DFT results

Task: estimate the r2SCAN result for Hf$_{2}$CoNi$_{2}$PtSi$_{4}$ [Cm] (remark: doubtful: it includes the strain energy of another functional's geometry).
Answer: ΔE$_{mix}$ vs. Cm Hf$_{2}$CoNi$_{3}$Si$_{4}$ and Cm Hf$_{2}$CoPt$_{3}$Si$_{4}$ -16.11 meV/atom